{"formula": "amorphous SiO2 with 4.1×10¹⁴ OH/cm²", "case": "reaction O-H* + RuO4 → O-RuO3(OH)* at a full inhibitor layer of butanoic acid (bound by nPrCOOH + OH* → C4H7O2* + H2O; 3.4 per nm²), supercell area of 1.45 nm²", "xc": "rev-vdW-DF2//r2SCAN+rVV10", "remark": "not checked against measurements; an unconfirmed saddle; one patch of a glass that a learned potential made; the slab has a lower form", "transition-state energy (relative to the separated reactants) [eV]": 1.61, "activation barrier (from the adsorbed state) [eV]": 2.02, "shift of the transition-state energy by the inhibitor (inhibited less uninhibited surface, each at its best site) [eV]": 0.90}
{"formula": "(001)-oriented ferroelectric BaTiO3 film (P4mm) sandwiched between short-circuited rhodium-terminated RhAl(001) electrodes", "case": "16 cation planes thick, ending in TiO2 below and BaO above, CsCl-type RhAl strained to fit the film, abrupt single-domain model, polarized toward the top interface, at the interface that the polarization points away from", "xc": "r2SCAN+rVV10", "remark": "not checked against measurements; the electrode is strained by up to 5.7%", "distance from the film's outermost cations to the electrode's first plane [Å]": 2.19, "buckling of the electrode's first plane [Å]": 0.01, "Bader charge of the nearer half of the electrode [e/nm²]": 1.70, "mean Bader charge of the film's outermost O [e]": -1.19, "greatest height of the film's O beyond its outermost cations [Å]": 0.11}
{"formula": "a free-standing (100) film of 8 cation layers cut from rock salt (Fm-3m) MgO", "case": "2×2 cell, with 2 H2O taken up on each face per 35 Å² cell", "xc": "LDA on r2SCAN+rVV10 geometries", "remark": "not checked against measurements", "energy relative to the bulk rock salt (Fm-3m) phase and free H2O at 0 K [meV per cation]": 37.3}
{"formula": "gas-phase dissociation GaH2(NMe2) → GaH(NMe2) + H", "xc": "B2GP-PLYP-D3(BJ)//ωB97X-D3(BJ)", "remark": "not checked against measurements", "bond dissociation energy at 0 K [eV]": 3.42}